First-principles data

- Cu2ZnSiTe2Se2 (Fmm2): DD-r2SCANH with spin-orbit coupling DD-r2SCANH minimum direct gap minus fundamental gap 0.15 eV
- W2C (ditungsten carbide) (Pbcn), (102)-oriented surface: PBEsol E_surf 3.00 J m⁻²